triclinic Sr2Ni2As2N (P-1, #2) / r2SCAN+rVV10 / average DOS within approximately ±0.4 eV of the Fermi level: 0.587 states/eV per atom
trigonal Ru3Ir2Co5 (P3m1, #156), Fe dopant on a Co site (Fe(Co)) (site 1 of 5), 6.67% Fe / r2SCAN meta-GGA / average DOS within approximately ±0.4 eV of the Fermi level: 0.939 states/eV per atom / near-E_F spin polarization: -26.13 % / net spin magnetic moment per cell: 29.3 μB / largest local spin magnetic moment μ_spin: 2.928 μB
tetragonal Cu3AsSe4 (I-42m, #121), Te dopant on a Se site (Te(Se)), 1 in 16 / r2SCAN meta-GGA / average DOS within approximately ±0.4 eV of the Fermi level: 0.353 states/eV per atom
rhombohedral HfNb3WC5 (R3m, #160), Zr dopant on a Hf site (Zr(Hf)), 1 in 4 / r2SCAN-L (remark: doubtful: the cells may differ in a second way, such as a distortion that only some of them made, so their differences needn't come from the stated change) / average DOS within approximately ±0.4 eV of the Fermi level: 0.340 states/eV per atom
monoclinic Ca3Pt2Rh2Ge4 (C2/m, #12), Sn dopant on a Ge site (Sn(Ge)) (3-fold site), 1 in 12 / MS-B86bl / average DOS within approximately ±0.4 eV of the Fermi level: 0.392 states/eV per atom
cubic PuSb (plutonium monoantimonide) (Fm-3m, #225), W dopant on a Pu site (W(Pu)), 25% W / AM05 / average DOS within approximately ±0.4 eV of the Fermi level: 2.761 states/eV per atom / near-E_F spin polarization: 80.85 % / net spin magnetic moment per cell: 16.87 μB / largest local spin magnetic moment μ_spin: 5.080 μB
orthorhombic La5Pd2Ga (Fmmm, #69), neutral Ga vacancy (V(Ga)), 32-atom cell / HISS (remark: doubtful: the average over energy may be far from the value at the Fermi level itself, and can even change the other way) / average DOS within approximately ±0.4 eV of the Fermi level: 0.823 states/eV per atom
orthorhombic IrPtB4 (Pmm2, #25) / r2SCAN meta-GGA / average DOS within approximately ±0.4 eV of the Fermi level: 0.310 states/eV per atom / energy relative to the composition-weighted average of IrB2 and PtB2 in their Pmmn forms: 19.27 meV/atom
orthorhombic Ru3RhCo5 (Fmm2, #42) / r2SCAN meta-GGA / average DOS within approximately ±0.4 eV of the Fermi level: 1.126 states/eV per atom / near-E_F spin polarization: -19.24 % / largest local spin magnetic moment μ_spin: 1.937 μB / energy relative to the composition-weighted average of Rh4Co5 and Ru4Co5 in their I4/mmm forms: 12.11 meV/atom
tetragonal PdNiCuGa (I-4m2, #119), Zn dopant on a Ga site (Zn(Ga)), 1 in 8 / DFT (PBEsol) / average DOS within approximately ±0.4 eV of the Fermi level: 0.351 states/eV per atom
Co5Al6 (C2/m), Fe substituting for Co (14-fold site), 1 in 15 / SOGGA / average DOS within approximately ±0.4 eV of the Fermi level: 0.503 states/eV per atom
HfPt8 (I4/mmm), neutral Pt vacancy (next to 1 Hf and 11 Pt), 27-atom cell / r2SCAN meta-GGA / average DOS within approximately ±0.4 eV of the Fermi level: 0.793 states/eV per atom
tetragonal Ru3Al5 (P4/mmm, #123) / DFT (PBEsol) / average DOS within approximately ±0.4 eV of the Fermi level: 0.252 states/eV per atom
rhombohedral VS2 (vanadium disulfide) (R3m, #160) / r2SCAN+D3(BJ) / average DOS within approximately ±0.4 eV of the Fermi level: 0.287 states/eV per atom / near-E_F spin polarization: -59.22 % / G_VRH: 32.39 GPa / Young's modulus (Voigt–Reuss–Hill average): 79.85 GPa / largest local spin magnetic moment μ_spin: 0.956 μB / isotropic Poisson ratio (VRH): 0.233
hexagonal Ta3CN2 (P-6m2, #187), Si dopant on a C site (Si(C)), 1 in 8 / r2SCAN meta-GGA / average DOS within approximately ±0.4 eV of the Fermi level: 0.408 states/eV per atom
ZrCuSn (Pnma) / optB86b-vdW / average DOS within approximately ±0.4 eV of the Fermi level: 0.469 states/eV per atom
cubic Nb (niobium) (Fd-3m, #227) / DFT-LDA / average DOS within approximately ±0.4 eV of the Fermi level: 1.018 states/eV per atom
tetragonal BaZn2AlSn (I4mm, #107) / r2SCAN meta-GGA / average DOS within approximately ±0.4 eV of the Fermi level: 0.322 states/eV per atom
hexagonal YNi2Al3 (P6/mmm, #191), Ga dopant on an Al site (Ga(Al)) (site 1 of 2), 1 in 18 / DFT-LDA / average DOS within approximately ±0.4 eV of the Fermi level: 0.466 states/eV per atom
rhombohedral Y2InP (R-3m, #166), neutral P vacancy (V(P)), 28-atom cell / HSE06 hybrid DFT / average DOS within approximately ±0.4 eV of the Fermi level: 0.406 states/eV per atom
monoclinic In2Al2N3Sb (Pm, #6) / DFT-LDA / average DOS within approximately ±0.4 eV of the Fermi level: 0.148 states/eV per atom
orthorhombic ordered CuSi0.5Ge0.5O3 (Pmm2, #25) / rev-vdW-DF2 / average DOS within approximately ±0.4 eV of the Fermi level: 0.398 states/eV per atom
rhombohedral Mg2PtGaO6 (R3, #146), Cd dopant on a Ga site (Cd(Ga)), 1 in 4 / r2SCAN meta-GGA / average DOS within approximately ±0.4 eV of the Fermi level: 0.461 states/eV per atom
Ba2AuZn3 (Fmmm), Ga substituting for Au, 1 in 4 / vdW-DF-cx / average DOS within approximately ±0.4 eV of the Fermi level: 0.637 states/eV per atom
orthorhombic AuAg5In2 (Pbam, #55) / r2SCAN meta-GGA / average DOS within approximately ±0.4 eV of the Fermi level: 0.276 states/eV per atom
tetragonal Nb3Rh (P4/mmm, #123), neutral Nb antisite on the Rh site (Nb(Rh)), 32-atom cell / HSEsol / average DOS within approximately ±0.4 eV of the Fermi level: 0.631 states/eV per atom
cubic Ta15W (Pm-3m, #221) / rev-vdW-DF2 / average DOS within approximately ±0.4 eV of the Fermi level: 1.253 states/eV per atom
tetragonal Np2Se5 (P4_2/nmc, #137), Sb dopant on a Se site (Sb(Se)) (4-fold site), 10% Sb / OFR2 / average DOS within approximately ±0.4 eV of the Fermi level: 1.161 states/eV per atom / near-E_F spin polarization: 67.62 % / net spin magnetic moment per cell: 12.11 μB / largest local spin magnetic moment μ_spin: 3.331 μB
TbRu3B2 (P6/mmm), O substituting for B, 16.7% O / r2SCAN meta-GGA / average DOS within approximately ±0.4 eV of the Fermi level: 0.705 states/eV per atom / near-E_F spin polarization: -11.90 % / net spin magnetic moment per cell: 17.53 μB / largest local spin magnetic moment μ_spin: 5.880 μB
monoclinic Ag2SnBiTe4 (P2/m, #10), neutral Sn vacancy (V(Sn)), 32-atom cell / r2SCAN meta-GGA / average DOS within approximately ±0.4 eV of the Fermi level: 0.395 states/eV per atom
Co7PdMn4Ga4 (Fd-3m), far pair / DFT (PBEsol) (remark: doubtful) / average DOS within approximately ±0.4 eV of the Fermi level: 0.603 states/eV per atom
tetragonal ZrRuPdGa (I-4m2, #119), neutral Ru antisite on the Ga site (Ru(Ga)), 32-atom cell / r2SCAN meta-GGA / average DOS within approximately ±0.4 eV of the Fermi level: 0.393 states/eV per atom